1. amorphous In-Zn oxide (In:Zn = 2:1), In atom (neighbours O at 2.11, 2.14 and 2.19 Å; H at 1.91 Å; nearest metal Zn at 3.06 Å; 1.91 Å from the defect) with the most spin in its sphere at an O vacancy holding one H (charge 0; as H on metal; the missing O was bonded to 3 In; nearest metals In at 2.0 Å, In at 2.0 Å, In at 2.7 Å, In at 3.4 Å and In at 3.5 Å): LAK on r2SCAN geometries (remark: not checked against measurements; a learned potential made the glass; it may ionize in a larger cell; the isotropic part lacks core polarization; this form is never the stable one in HSE06) isotropic part of the ¹¹⁵In hyperfine tensor 2535 MHz, principal ¹¹⁵In hyperfine coupling constant of least magnitude 2443 MHz, principal ¹¹⁵In hyperfine coupling constant of intermediate magnitude 2447 MHz, ¹¹⁵In A-tensor principal value (largest by absolute value) 2716 MHz